DFT results

antimony telluride, Sb knock-on, tetradymite structure, PKA bonded to 6 Te, 140-atom supercell at 0 K, r2SCAN+rVV10 lattice, recoil about 3° off a bond axis, pointing away from that neighbour, 3° from the nearest bond direction, 127° from the c axis, impact parameter 0.2 Å with the Te atom 3.2 Å ahead by r²SCAN molecular dynamics -> highest kinetic energy reached by any atom except the primary knock-on atom after a recoil of 22.6 eV 16.9 eV, highest kinetic energy reached by any atom except the primary knock-on atom after a recoil of 24.8 eV 18.8 eV
monoclinic gallium oxide, N_O-Zn_Ga pair, charge +2, spin 1, on the Ga site with 4 O at a mean 1.84 Å and the O site with 3 Ga at a mean 1.91 Å, about C1 symmetry, nucleus: Ga with 5 O at 1.89 to 2.04 Å, 2.44 Å from the atom with the most spin by r²SCAN on HSE06 geometries (remark: the ground state is unsure) -> nuclear quadrupole coupling constant (NQCC) of gallium-69 23.0 MHz, integrated spin magnetization in the atom's Voronoi volume 0.017 electrons
bixbyite In2O3 [Ia-3], Zr on In's site next to a vacancy of In, charge -1, spin 1/2, on the In site with 6 O at a mean 2.18 Å and the In site with 6 O at a mean 2.19 Å, about C1 symmetry by HSE06 hybrid DFT (remark: this charge is never the stable one) -> total net spin on indium atoms -0.02 electrons, total net spin on oxygen atoms 1.02 electrons, total net spin on zirconium atoms 0.00 electrons
clean (1̄11) face of HfO₂ in the monoclinic phase, surface Hf atom (bonded to 6 O, and to N of the adsorbate; 0.9 Å below the adsorbate-free surface's top heavy atom; one of 3 alike) beside the adsorbed product of the step Ta(NMe2)5 → Ta(NMe2)4* + NMe2*, 0.76 nm⁻² coverage by r²SCAN on r²SCAN+rVV10 geometries (remark: the product may have lower forms) -> net Bader charge of the hafnium atom in the ground state 2.61 e, final-state partial charge on Hf from Bader analysis, including the charge of the core hole 2.73 e, highest minus lowest initial-state Hf 4f7/2 core-level shift (CLS) among like atoms 0.28 eV
reaction O2* → 2 O* on Ru(10-15) precovered with 2.2 tmm per nm², 1.35 nm² cell, tmm: trimethylenemethane by harmonic transition-state theory on r²SCAN+rVV10//rev-vdW-DF2 (remark: the same calculation in rev-vdW-DF2 missed its lab check on clean surfaces' barriers; the layer rearranges into a lower form than its reference; an adsorbed state may be short-lived; it may split as it lands; counts from the reactant's rearranged layer; the search may have missed a lower arrangement of the layer; no saddle was found on the path) -> base-10 logarithm of the forward reaction rate constant in s⁻¹ at 200 °C 13.0, base-10 logarithm of the forward reaction rate constant in s⁻¹ at 300 °C 13.1, base-10 logarithm of the forward reaction rate constant in s⁻¹ at 400 °C 13.1
cubic titanium nitride [Fm3̄m, #225], Bi diffusion via vacancies, Ti sublattice, paired with V_Ti, rich limits at the elemental references or the onset of spontaneous vacancy formation, other compounds not considered by RPBE on r²SCAN geometries (remark: the same calculation in r2SCAN missed its lab check; diffusion in real samples may be far faster) -> Ea for diffusion, equilibrium cv, Ti-rich 4.58 eV, Ea for diffusion, equilibrium cv, N-rich 2.81 eV
T-phase (P4mm) PbTiO₃ (001) layer between two grounded Pt (001) contacts, 17 cation planes thick, ending in PbO, fcc Pt strained to fit the film, abrupt single-domain model, with Ba in place of all the outermost cations at its top interface, at the bottom electrode by TASK on r²SCAN+rVV10 geometries (remark: the same calculation in r2SCAN+rVV10 missed its lab check; carriers spilled into the film in r2SCAN+rVV10, so barriers and fields reflect a pinned band edge, not the interface; includes any change in the interface's bonding) -> n-type Schottky barrier for P away from the electrode relative to P toward it 0.29 eV
amorphous In-Ga-Zn oxide (In:Ga:Zn = 3:1:1), O atom (bonded to 2 In, 1 Ga and 1 Zn; 3.67 Å from the defect) at an O vacancy with one H 2.9 Å away (charge -1; as H on metal; the missing O was bonded to 2 In, 1 Ga and 1 Zn; the metals nearest to the vacant site are In at 1.4 Å, Ga at 1.7 Å, In at 2.5 Å, Zn at 2.5 Å and In at 3.6 Å) by HSE06 on r²SCAN geometries (remark: such values missed their lab check; a learned potential made the glass; metals trap two of the electrons, and in HSE06 such forms are almost never as stable as charge +1) -> ¹⁷O quadrupolar coupling constant C_Q 1.64 MHz